Calculated properties

tetragonal MgPb4S5 (space group I4)
functional: r2SCAN
directional harmonic mean hole mass ⟨1/mh*⟩⁻¹: 0.340 m_0

trigonal ordered Hf0.75Zr0.25S1.75Se0.25 (space group P3m1), P_S (site 1 of 7), 1 in 28
functional: vdW-DF
remark: doubtful: it includes the strain energy of another functional's geometry
substitution energy: 2.84 eV

AlN (space group F-43m), Zr substituting for Al, 1 in 27
functional: optB88-vdW
remark: doubtful
total spin magnetic moment of the cell: 0.330 μ_B
maximum local spin moment: 0.040 μ_B

monoclinic Fe5Sn (space group C2/m), (010) facet, 8.2 Å film
functional: r2SCAN
nearest-neighbor distance averaged over all atoms: 2.462 Å
film thickness (nucleus to nucleus): 7.060 Å
minimum atomic pair distance r_min: 2.410 Å

tetragonal tetraberyllium boride (space group P4/nmm), (100) facet, 6.7 Å film
functional: HSE06
N(E) within ~0.2 eV of EF: 0.145 states/eV per atom

orthorhombic chromium disilicide (space group Fddd)
functional: AM05
remark: doubtful: it includes the strain energy of another functional's geometry
formation energy from the elements: -0.49 eV/atom
experiment: CrSi2 (P6222): formation enthalpy = -77.3 kJ/mol, or -0.267 eV/atom (298 K)

trigonal IrMg3Zn8 (space group P3m1), Mn_Mg (next to 4 Mg and 12 Zn), 1 in 9
functional: vdW-DF
remark: doubtful: it includes the strain energy of another functional's geometry
substitution energy: 0.26 eV

Ti2Au (space group I4/mmm), (001) surface, 22.3 Å film
functional: r2SCAN+rVV10
remark: doubtful: it includes the strain energy of another functional's geometry
γ_surf: 3.15 J/m2